Computed values

Ag3Zr2F14 (P-1) was studied in r2SCAN, where its bulk modulus B_0 equals 37 GPa. Within r2SCAN, rhombohedral CuTi2(PO4)3 (R-3c) is found to have a bulk modulus B_0 of 131 GPa. rhombohedral La5Co2B6 (R-3m) was studied in r2SCAN, where its bulk modulus B_0 equals 74 GPa. C20H24CuN2O4 (P-1) was studied in r2SCAN+rVV10, where its bulk modulus B_0 equals 18 GPa. ullmannite-type IrSbSe was studied in r2SCAN, where its bulk modulus B_0 equals 142 GPa. Within r2SCAN+rVV10, hexagonal KSc(C2O4)2·2H2O (P6222) is found to have a bulk modulus B_0 of 46 GPa. ZrCo4Al8 (I4/mmm) was studied in r2SCAN, where its bulk modulus B_0 equals 156 GPa. Pd4Ag (R-3m) was studied in r2SCAN, where its bulk modulus B_0 equals 165 GPa.